{"formula": "wurtzite ZnO", "case": "vanadium at the Zn position, charge +3, atom: O with 1 V at 1.74 Å and 3 Zn at 2.19 Å, 1.7 Å from the defect", "xc": "PBEsol ΔSCF on r²SCAN geometries", "remark": "such values missed their lab check; less sure, as charge may have moved towards the hole", "core-level O 1s binding-energy shift (relative to the perfect crystal) [eV]": 2.23}
{"formula": "cubic In2O3", "case": "Ga at the In position adjacent to the H interstitial, charge +1, on the In site with 6 O at 2.13 to 2.23 Å, atom: O with 1 H at 0.99 Å, 3 In at 2.19 to 2.24 Å and 1 O at 2.57 Å, 1.0 Å from the defect", "xc": "HSE06 ΔSCF on r²SCAN geometries", "remark": "such values missed their lab check", "core-level O 1s binding-energy shift (relative to the perfect crystal) [eV]": 2.18}
{"formula": "bilayer model 2 of a-SiO2 on top of a-InGaZnO4", "case": "O atom (bonded to 1 H at 0.97 Å, 2 Zn at 1.99 to 2.02 Å and 1 In at 2.28 Å; bonded to the added H; 1.0 Å into the amorphous InGaZnO4 from the interface) at interstitial H (charge +1; 0.1 Å into the amorphous InGaZnO4 from the interface) in a stack", "xc": "r²SCAN ΔSCF on HSE06 geometries", "remark": "atoms' shifts narrowly missed their lab check; one small model of the interface", "core-level O 1s binding-energy shift (relative to the mean line inside the amorphous InGaZnO4 without the defect) [eV]": 2.67}
{"formula": "amorphous InGaZnO4 of low density (4.75 g/cm³)", "case": "O atom (neighbours Zn at 1.87 Å (which has 4 O), Zn at 1.99 Å (4 O), Zn at 2.06 Å (5 O), In at 2.24 Å (5 O)), defect-free, quenched sample 3", "xc": "LAK ΔSCF on r²SCAN geometries", "remark": "not checked against measurements; a learned potential made the glass", "core-level O 1s binding-energy shift (relative to its element's mean in the defect-free film) [eV]": -0.35}
{"formula": "bilayer of a-HfO2 on top of a-SiO2", "case": "O atom (bonded to 4 Hf at 2.07 to 2.31 Å; 5.6 Å into the amorphous HfO2 from the interface) in a stack", "xc": "HSE06 ΔSCF", "remark": "atoms' shifts narrowly missed their lab check; one small model of the interface", "core-level O 1s binding-energy shift (relative to the mean line inside the amorphous HfO2) [eV]": -0.07}
{"formula": "tetragonal SnO", "case": "O-site vacancy adjacent to a Sn-site vacancy, charge 0, atom: O with 3 Sn at 2.09 to 2.13 Å, 2.5 Å from the defect", "xc": "HSE06 ΔSCF on r²SCAN geometries", "remark": "such values missed their lab check", "core-level O 1s binding-energy shift (relative to the perfect crystal) [eV]": -0.37}
{"formula": "amorphous indium gallium zinc oxide with an atomic ratio of In:Ga:Zn = 1:3:6", "case": "O atom (neighbours Ga at 1.92 Å (which has 4 O), Zn at 1.99 Å (4 O), Zn at 2.01 Å (4 O), Zn at 2.07 Å (4 O); 2.55 Å from the defect) at an O vacancy (charge +2; the missing O was bonded to 4 Zn; nearest metals Zn at 2.2 Å, Zn at 2.3 Å, Zn at 2.5 Å, Zn at 2.6 Å and Zn at 2.7 Å)", "xc": "LAK ΔSCF on r²SCAN geometries", "remark": "not checked against measurements; a learned potential made the glass; without the cell's charged background, about 0.2 eV higher per unit of positive charge", "core-level O 1s binding-energy shift (relative to its element's mean in the defect-free film) [eV]": 0.63}
{"formula": "amorphous In-Zn oxide (In:Zn = 1:3)", "case": "O atom (neighbours Zn at 1.95 Å (which has 4 O), Zn at 1.98 Å (4 O), In at 2.19 Å (6 O), Zn at 2.30 Å (4 O); 2.65 Å from the defect) at interstitial H (charge -1; as H on metal; nearest metals Zn at 1.6 Å, Zn at 1.8 Å, Zn at 1.8 Å, Zn at 2.5 Å and Zn at 3.3 Å)", "xc": "HSE06 ΔSCF on r²SCAN geometries", "remark": "not checked against measurements; a learned potential made the glass; usually not the lowest form at this charge; without the cell's charged background, about 0.2 eV higher per unit of positive charge", "core-level O 1s binding-energy shift (relative to its element's mean in the defect-free film) [eV]": -0.76}
{"formula": "low quartz (SiO2)", "case": "C interstitial, charge +2, atom: O with 1 C at 1.28 Å and 1 Si at 1.73 Å, 1.3 Å from the defect", "xc": "HSE06 ΔSCF on r²SCAN geometries", "remark": "such values missed their lab check; metastable, as the same atoms form a lower defect", "core-level O 1s binding-energy shift (relative to the perfect crystal) [eV]": 3.84}
{"formula": "uncovered (111) face of rhodium", "case": "O atom (in H2O; bonded to 2 H, and to Rh of the surface) of reacted H2O2 (split into O (on Rh) and H2O (on Rh)), surface coverage 1.01 nm⁻²", "xc": "RPBE ΔSCF on r²SCAN+rVV10 geometries", "remark": "not checked against measurements; other products may be lower", "core-level O 1s binding-energy shift (relative to O bonded to H and O in gaseous H2O2, after adding the adsorbate-free surface's work function) [eV]": -2.79}
{"formula": "amorphous indium gallium zinc oxide with an atomic ratio of In:Ga:Zn = 3:1:2", "case": "O atom (neighbours Zn at 1.87 Å (which has 4 O), Ga at 1.97 Å (5 O), In at 2.13 Å (6 O), In at 2.34 Å (7 O)), quenched structure 6, no defects", "xc": "r²SCAN ΔSCF", "remark": "not checked against measurements; a learned potential made the glass", "core-level O 1s binding-energy shift (relative to its element's mean in the defect-free film) [eV]": 0.18}
{"formula": "uncovered (0001) face of ruthenium", "case": "O atom (bonded to O, and to Ru of the surface) of intact adsorbed O2, surface coverage 0.99 nm⁻²", "xc": "RPBE ΔSCF on r²SCAN+rVV10 geometries", "remark": "not checked against measurements; at best metastable, as a reacted form is lower", "core-level O 1s binding-energy shift (relative to O bonded to 2 H in gaseous H2O, after adding the adsorbate-free surface's work function) [eV]": -4.69}
{"formula": "amorphous In-Ga-Zn oxide (In:Ga:Zn = 2:2:1)", "case": "hydroxyl's O at interstitial H (charge +1)", "xc": "HSE06 ΔSCF on r²SCAN geometries", "remark": "a learned potential made the glass; without the cell's charged background, about 0.2 eV higher per unit of positive charge; some sites include a lasting rearrangement of the glass", "core-level O 1s binding-energy shift (relative to its element's mean in the defect-free film, mean over 32 sites) [eV]": 1.42, "core-level O 1s binding-energy shift (relative to its element's mean in the defect-free film, lowest of 32 sites) [eV]": 0.67, "core-level O 1s binding-energy shift (relative to its element's mean in the defect-free film, highest of 32 sites) [eV]": 2.29, "core-level O 1s binding-energy shift (relative to its element's mean in the defect-free film, mean over the 3 sites where it's bonded to 2 Ga) [eV]": 1.59, "core-level O 1s binding-energy shift (relative to its element's mean in the defect-free film, mean over the 3 sites where it's bonded to 1 Ga and 1 Zn) [eV]": 1.39, "core-level O 1s binding-energy shift (relative to its element's mean in the defect-free film, mean over the 3 sites where it's bonded to 2 In and 1 Ga) [eV]": 1.91}
{"formula": "amorphous In-Ga-O with In:Ga = 1:1", "case": "O atom (of a hydroxyl; neighbours Ga at 1.87 Å (which has 4 O), Ga at 2.22 Å (4 O), In at 2.36 Å (6 O); H at 0.987 Å; 0.99 Å from the defect) at interstitial H (charge -1; as a hydroxyl; nearest metals Ga at 2.4 Å, Ga at 2.5 Å, In at 2.7 Å, In at 2.7 Å and Ga at 2.7 Å)", "xc": "HSE06 ΔSCF on r²SCAN geometries", "remark": "a learned potential made the glass; metals trap two of the electrons, and in HSE06 such forms are almost never as stable as charge +1; includes a lasting rearrangement of the glass; without the cell's charged background, about 0.2 eV higher per unit of positive charge", "core-level O 1s binding-energy shift (relative to its element's mean in the defect-free film) [eV]": 1.59}
{"formula": "interface model of orthorhombic Hf0.5Zr0.5O2(100) on a-SiO2", "case": "O atom (bonded to 2 Zr at 2.10 to 2.20 Å and 2 Hf at 2.28 to 2.42 Å; 2.1 Å from the defect's centre; 2.5 Å into the orthorhombic Hf0.5Zr0.5O2 from the interface) at an O vacancy (charge +2; 3.0 Å into the orthorhombic Hf0.5Zr0.5O2 from the interface) in a stack", "xc": "HSE06 ΔSCF", "remark": "atoms' shifts narrowly missed their lab check; one small model of the interface; the alloy is an ordered stand-in", "core-level O 1s binding-energy shift (relative to the mean line inside the orthorhombic Hf0.5Zr0.5O2 without the defect) [eV]": 0.65}
{"formula": "amorphous indium gallium zinc oxide with an atomic ratio of In:Ga:Zn = 2:1:2", "case": "O atom (neighbours Ga at 1.80 Å (which has 4 O), Zn at 1.91 Å (4 O), Zn at 1.94 Å (4 O); 3.54 Å from the defect) at an O vacancy (charge +2; the missing O was bonded to 1 In and 3 Zn; nearest metals Zn at 1.8 Å, Zn at 2.7 Å, In at 3.1 Å, Zn at 3.5 Å and Ga at 3.6 Å)", "xc": "r²SCAN ΔSCF", "remark": "not checked against measurements; a learned potential made the glass; includes a lasting rearrangement of the glass; without the cell's charged background, about 0.2 eV higher per unit of positive charge", "core-level O 1s binding-energy shift (relative to its element's mean in the defect-free film) [eV]": -0.07}
{"formula": "bare (010) surface of NiSi (space group Pnma, b < a and b < c)", "case": "O atom (bonded to C) of intact adsorbed CO, surface coverage 0.89 nm⁻²", "xc": "PBEsol ΔSCF on r²SCAN+rVV10 geometries", "remark": "not checked against measurements; the thin slab distorts; the surface is metastable, as it has a lower form", "core-level O 1s binding-energy shift (relative to O bonded to C in gaseous CO, after adding the adsorbate-free surface's work function) [eV]": -5.21}
{"formula": "rock-salt MgO", "case": "H interstitial, charge -1, atom: O with 6 Mg at 1.97 to 2.24 Å, 2.1 Å from the defect", "xc": "HSE06 ΔSCF on r²SCAN geometries", "remark": "such values missed their lab check", "core-level O 1s binding-energy shift (relative to the perfect crystal) [eV]": -1.27}
{"formula": "amorphous In-Zn-O with In:Zn = 2:1", "case": "O atom (neighbours Zn at 1.95 Å (which has 4 O), In at 2.09 Å (6 O), In at 2.11 Å (6 O)), quenched structure 2, no defects", "xc": "HSE06 ΔSCF on r²SCAN geometries", "remark": "not checked against measurements; a learned potential made the glass", "core-level O 1s binding-energy shift (relative to its element's mean in the defect-free film) [eV]": -0.55}
{"formula": "HfO2/SiO2 bilayer on (110) silicon", "case": "O atom (bonded to 3 Hf at 2.08 to 2.39 Å; 5.2 Å into the amorphous HfO2 from the SiO2/HfO2 interface nearest the channel's upper face) in a stack", "xc": "r²SCAN ΔSCF on HSE06 geometries", "remark": "atoms' shifts narrowly missed their lab check; one small model of the interface; includes this model's interface dipole", "core-level O 1s binding-energy shift (relative to the mean line inside the amorphous SiO2 on the channel's upper face) [eV]": -1.74}
{"formula": "amorphous Ga-Zn-O with Ga:Zn = 2:1", "case": "O atom (of a hydroxyl; neighbours Ga at 1.91 Å (which has 4 O), Ga at 2.02 Å (4 O); H at 0.975 Å; 0.97 Å from the defect) at an O vacancy holding two H (charge +2; as one H on metal and a hydroxyl; the missing O was bonded to 3 Ga; nearest metals Ga at 1.6 Å, Ga at 2.0 Å, Ga at 2.7 Å, Ga at 3.4 Å and Ga at 3.4 Å)", "xc": "HSE06 ΔSCF on r²SCAN geometries", "remark": "a learned potential made the glass; includes a lasting rearrangement of the glass; without the cell's charged background, about 0.2 eV higher per unit of positive charge", "core-level O 1s binding-energy shift (relative to its element's mean in the defect-free film) [eV]": 1.80}
{"formula": "amorphous Al2O3 with 7.2 OH groups/nm²", "case": "O atom (in CO2; bonded to C, and to Al of the surface) of reacted CO2 (turned into CHO3 (with OH from the slab, on Al)), surface coverage 0.90 nm⁻²", "xc": "HSE06 ΔSCF on r²SCAN+rVV10 geometries", "remark": "not checked against measurements; one small patch, and a learned potential made the glass; the surface is metastable, as it has a lower form; other products may be lower", "core-level O 1s binding-energy shift (relative to O bonded to C in gaseous CO2) [eV]": -3.72}
{"formula": "amorphous SiO2 on rutile SnO2(101)", "case": "O atom (bonded to 3 Sn at 1.98 to 2.05 Å; 0.9 Å into the rutile SnO2 from the interface) in a stack", "xc": "r²SCAN ΔSCF on HSE06 geometries", "remark": "atoms' shifts narrowly missed their lab check; one small model of the interface", "core-level O 1s binding-energy shift (relative to the mean line inside the rutile SnO2) [eV]": -0.09}
{"formula": "amorphous HfO2 with 6.7 OH per nm²", "case": "O atom (bonded to C, and to Hf of the surface; accepting an H bond from O) of intact adsorbed hexafluoroacetylacetone (enol), coverage 0.84 per nm²", "xc": "r²SCAN ΔSCF on r²SCAN+rVV10 geometries", "remark": "not checked against measurements; one small patch, and a learned potential made the glass; at best metastable, as a reacted form is lower; a bond of the surface opens", "core-level O 1s binding-energy shift (relative to O bonded to C in gaseous Hhfac) [eV]": -2.27, "initial-state part of the O 1s shift (relative to O bonded to C in gaseous Hhfac) [eV]": -1.09, "final-state (screening) part of the O 1s shift (relative to O bonded to C in gaseous Hhfac) [eV]": -1.18}
{"formula": "uncovered (111) face of iridium", "case": "O atom (in O2; bonded to O, and to Ir of the surface) of reacted O3 (split into O2 (on Ir) and O (on Ir)), surface coverage 0.98 nm⁻²", "xc": "r²SCAN ΔSCF on r²SCAN+rVV10 geometries", "remark": "not checked against measurements; other products may be lower", "core-level O 1s binding-energy shift (relative to O bonded to O in gaseous O3, after adding the adsorbate-free surface's work function) [eV]": -5.76, "initial-state part of the O 1s shift (relative to O bonded to O in gaseous O3, after adding the adsorbate-free surface's work function) [eV]": -0.82, "final-state (screening) part of the O 1s shift (relative to O bonded to O in gaseous O3, after adding the adsorbate-free surface's work function) [eV]": -4.94}
{"formula": "Mo(110)/a-Al2O3/Mo(110) (+6.2 O/nm²)", "case": "O atom (bonded to 2 Al at 1.86 to 1.91 Å and 2 Mo at 2.10 to 2.37 Å; 1.7 Å into the amorphous Al2O3 from the electrode's outer plane) in a stack", "xc": "PBEsol ΔSCF on r²SCAN geometries", "remark": "atoms' shifts narrowly missed their lab check; one small model of the interface; the stack has a lower, rebuilt form; the shift's zero is unsure by a few tenths of an eV", "core-level O 1s binding-energy shift (relative to the mean line 3 to 5.5 Å from the metal in the amorphous Al2O3) [eV]": -1.02, "initial-state part of the O 1s shift (relative to the mean line 3 to 5.5 Å from the metal in the amorphous Al2O3) [eV]": 0.25, "final-state (screening) part of the O 1s shift (relative to the mean line 3 to 5.5 Å from the metal in the amorphous Al2O3) [eV]": -1.27}
{"formula": "amorphous In-Ga-Zn oxide (In:Ga:Zn = 1:1:2)", "case": "O atom (neighbours Zn at 1.90 Å (which has 4 O), Zn at 1.92 Å (4 O), Zn at 1.97 Å (4 O), Zn at 2.05 Å (4 O)), defect-free, quenched sample 5", "xc": "r²SCAN ΔSCF", "remark": "not checked against measurements; a learned potential made the glass", "core-level O 1s binding-energy shift (relative to its element's mean in the defect-free film) [eV]": -0.02}
{"formula": "amorphous indium gallium zinc oxide with an atomic ratio of In:Ga:Zn = 4:2:3", "case": "O atom (of a hydroxyl; neighbours Ga at 1.95 Å (which has 4 O), Zn at 2.02 Å (4 O), Zn at 2.25 Å (5 O); H at 0.979 Å; 0.98 Å from the defect) at interstitial H (charge -1; as a hydroxyl; nearest metals Ga at 2.3 Å, Zn at 2.5 Å, Zn at 2.5 Å, Zn at 2.5 Å and Ga at 2.6 Å)", "xc": "r²SCAN ΔSCF", "remark": "a learned potential made the glass; it may ionize in a larger cell; metals trap two of the electrons, and in HSE06 such forms are almost never as stable as charge +1; without the cell's charged background, about 0.2 eV higher per unit of positive charge", "core-level O 1s binding-energy shift (relative to its element's mean in the defect-free film) [eV]": 1.89}
{"formula": "TiN(111)/o-Hf0.5Zr0.5O2/TiN(111) heterostructure with extra O at an areal density of 5.6 nm⁻²", "case": "O atom (bonded to 1 Hf at 2.03 Å and 3 Ti at 2.12 to 2.15 Å; 3.1 Å from the defect's centre; 1.2 Å outside the electrode's outer plane that the polarization points towards) at Al on Hf's site (3.1 Å into the orthorhombic Hf0.5Zr0.5O2 from the electrode's outer plane that the polarization points towards) in a stack", "xc": "PBEsol ΔSCF on r²SCAN geometries", "remark": "atoms' shifts narrowly missed their lab check; one small model of the interface; the oxide has a head-to-head domain wall", "core-level O 1s binding-energy shift (relative to the same atom without the defect) [eV]": -0.46, "initial-state part of the O 1s shift (relative to the same atom without the defect) [eV]": -0.57, "final-state (screening) part of the O 1s shift (relative to the same atom without the defect) [eV]": 0.11}
{"formula": "m-ZrO2", "case": "Ge at the Zr position adjacent to an O-site vacancy, charge -2, on the O site with 3 Zr at 2.05 to 2.16 Å, atom: O with 1 Ge at 1.96 Å and 2 Zr at 2.02 to 2.14 Å, 2.0 Å from the defect", "xc": "r²SCAN ΔSCF", "remark": "such values missed their lab check", "core-level O 1s binding-energy shift (relative to the same site in the perfect crystal) [eV]": -0.53, "core-level O 1s binding-energy shift (relative to the mean over O's sites in the perfect crystal) [eV]": -0.76, "initial-state part of the O 1s shift (relative to the same site in the perfect crystal) [eV]": -0.37, "final-state (screening) part of the O 1s shift (relative to the same site in the perfect crystal) [eV]": -0.16}
{"formula": "amorphous Ga-Zn-O with Ga:Zn = 5:1", "case": "O atom (of those within 4 Å) whose 1s level changes most at an O vacancy holding one H (charge -1; with two electrons trapped on metals)", "xc": "LAK ΔSCF on r²SCAN geometries", "remark": "not checked against measurements; a learned potential made the glass; without the cell's charged background, about 0.2 eV higher per unit of positive charge; most sites are probably less stable than at charge +1", "core-level O 1s binding-energy shift (relative to its element's mean in the defect-free film, mean over 6 sites) [eV]": -0.47, "core-level O 1s binding-energy shift (relative to its element's mean in the defect-free film, lowest of 6 sites) [eV]": -1.19, "core-level O 1s binding-energy shift (relative to its element's mean in the defect-free film, highest of 6 sites) [eV]": 0.25}
{"formula": "amorphous indium gallium zinc oxide with an atomic ratio of In:Ga:Zn = 5:1:3", "case": "O atom (neighbours In at 2.09 Å (which has 5 O), In at 2.11 Å (5 O), In at 2.15 Å (5 O); 1.93 Å from the defect) at an O vacancy (charge +2; the missing O was bonded to 4 In; nearest metals In at 2.1 Å, In at 2.4 Å, In at 2.5 Å, In at 2.6 Å and Zn at 3.7 Å)", "xc": "LAK ΔSCF on r²SCAN geometries", "remark": "not checked against measurements; a learned potential made the glass; without the cell's charged background, about 0.2 eV higher per unit of positive charge", "core-level O 1s binding-energy shift (relative to its element's mean in the defect-free film) [eV]": 0.13}